Simulation summary

Task: estimate the LDA on r2SCAN+rVV10 geometries result for a free-standing (101) slab of tetragonal (P42/nmc) ZrO2 with 5 cation layers (hkl in the 3.6 × 3.6 × 5.2 Å cell setting, O → 2 F substitution at a coverage of 1 per 45 Å² on each surface) (remark: not checked against measurements).
Answer: E_surf (mean of both faces, relative to the crystal and free HF and H2O at 0 K) 0.52 J/m^2, E − E_ref (ref.: bulk monoclinic P21/c with isolated HF and H2O at 0 K) 201.0 meV per cation, bulk energy of the parent phase with respect to monoclinic P21/c bulk 54.7 meV per cation, substitution energy per O replaced with 2 F, relative to the clean slab, with HF as reactant and H2O as by-product (negative if exothermic) -2.542 eV and magnitude of the vacuum-level step across the film 0.00 eV

Task: estimate the r2SCAN+rVV10 result for a freestanding Hf0.5Zr0.5O2 membrane with (010) faces and 6 cation layers, derived from the polar oIII polymorph (Pca2_1) (polar axis: c, cation order: alternating Hf/Zr planes, biaxial strain: +3%, adsorbates: none) (remark: not checked against measurements).
Answer: E_surf (mean of both faces, relative to the equally strained crystal) 2.03 J/m^2, energy above the unstrained bulk P21/c phase 704.4 meV per cation, E_bulk(parent crystal, same strain) − E_bulk(monoclinic P21/c, unstrained) 108.3 meV per cation and magnitude of the vacuum-level step across the film 0.00 eV

Q: What does r2SCAN+rVV10 give for a substrate-free HfO2 film 5 cation layers thick, cut parallel to the (111) plane of the monoclinic P21/c crystal (surface loading of 3 HCl for every 49 Å² of each face) (remark: not checked against measurements)?
A: The E_surf (mean of both faces, relative to the crystal and free HCl at 0 K) is 0.19 J/m^2, the total energy referenced to the bulk monoclinic (P21/c) crystal and isolated HCl molecules at T = 0 K is 57.9 meV per cation and the [E(slab + n HCl) − E(bare slab) − n E(HCl)]/n is -1.556 eV.

Task: estimate the LDA on r2SCAN+rVV10 geometries result for a free-standing rock-salt (Fm-3m) ZnO(110) slab with 5 cation layers (without adsorbed species) (remark: not checked against measurements; unsure, as the film's gap is nearly or fully closed in r2SCAN+rVV10).
Answer: E_surf (mean of both faces) 1.88 J/m^2, relative energy (bulk P63mc wurtzite taken as zero) 818.4 meV per cation and magnitude of the vacuum-level step across the film 0.00 eV

Task: estimate the PBEsol on r2SCAN+rVV10 geometries result for a free-standing brookite TiO2 nanosheet with (001) faces and 6 cation layers (5 adsorbed HF per face per 50 Å² surface unit cell, indices based on a 9.2 × 5.4 × 5.1 Å unit cell) (remark: not checked against measurements).
Answer: E_surf (mean of both faces, relative to the crystal and free HF at 0 K) -1.07 J/m^2 and [E(slab + n HF) − E(bare slab) − n E(HF)]/n -1.310 eV

Task: estimate the LDA on r2SCAN+rVV10 geometries result for a free-standing α-Al2O3(10-10) slab (corundum, R-3c) with 12 cation layers (3 O replaced with 3 NH per face per 62 Å² surface unit cell, indices based on a 4.8 × 4.8 × 13.0 Å unit cell) (remark: not checked against measurements).
Answer: E_surf (mean of both faces, relative to the crystal and free NH3 and H2O at 0 K) 2.95 J/m^2, energy relative to the bulk α (corundum, R-3c) phase and free NH3 and H2O at 0 K 472.1 meV per cation and reaction energy relative to the bare film per O replaced by NH, with NH3 consumed and H2O released (negative if favorable) 0.449 eV

Task: estimate the r2SCAN+rVV10//rev-vdW-DF2 result for a (310) slab of monoclinic CuAl intermetallic in C2/m, no. 12 (outer planes as cut: Cu/Cu/Al/Cu at depths of 0.0/0.3/0.5/0.8 Å, axes: 12.1 × 4.1 × 6.9 Å) (remark: not checked against measurements).
Answer: E_surf (at mid-range chemical potentials) 2.11 J/m^2